Computed values

Q: What does transition-state theory on r²SCAN+rVV10 give for HfCl4 adsorbed on a full inhibitor layer of butanethiol (bound by BuSH → C4H9S* + ½ H2; 5.6 per nm²), less one molecule per cell, on bare copper(110) (1.08 nm² cell) (remark: not checked against measurements; with estimated vibrations)?
A: The Arrhenius activation energy of molecular desorption (250 °C) is 0.37 eV, the log10 of the prefactor of molecular desorption in s⁻¹ (250 °C) is 16.5, the log10 of the rate constant of molecular desorption in s⁻¹ (150 °C) is 12.0 and the log10 of the rate constant of molecular desorption in s⁻¹ (250 °C) is 12.9.

Task: estimate the transition-state theory on optB88-vdW//r²SCAN+rVV10 result for (1-ethyl-1,4-cyclohexadiene)(ethylbenzene)ruthenium adsorbed on a full inhibitor layer of trimethoxy(propyl)silane (bound by Si(nPr)(OMe)3 + H* → SiC5H13O2* + CH4O; 2.8 per nm²) on amorphous SiO2 with 4.1 OH/nm² (1.45 nm² cell, gas at 10 Pa) (remark: not checked against measurements; one patch of a glass that a learned potential made; the slab has a lower form; with estimated vibrations).
Answer: log10 of the equilibrium fractional coverage by the intact molecule, ignoring reactions (250 °C) -6.9

Q: What does transition-state theory on optB88-vdW//r²SCAN+rVV10 give for the reaction Mo(cht)(CO)3 → Mo(cht)(CO)2* + CO* (and then CO leaves to the gas; Mo(cht)(CO)3 = tricarbonyl(cycloheptatriene)molybdenum) at a full inhibitor layer of bis(dimethylamino)dimethylsilane (bound by SiMe2(NMe2)2 → SiC4H12N* + C2H6N*; 1.1 per nm²), less one molecule per cell, on bare (100) face of TiN (1.78 nm² cell, gas at 10 Pa) (remark: not checked against measurements; with estimated vibrations)?
A: The Arrhenius activation energy of desorption of the gaseous product (250 °C) is 0.95 eV and the log10 of the rate constant of desorption of the gaseous product in s⁻¹ (250 °C) is 6.6.

Q: What does ωB97M-V//r²SCAN+rVV10 give for trichloro(cyclopentadienyl)hafnium adsorbed on a full inhibitor layer of acetic acid (bound by AcOH + OH* → C2H3O2* + H2O; 6.7 per nm²) on amorphous HfO2 with 6.7 OH per nm² (1.19 nm² cell) (remark: not checked against measurements; one patch of a glass that a learned potential made)?
A: The molecular adsorption energy (negative if bound) is -1.26 eV.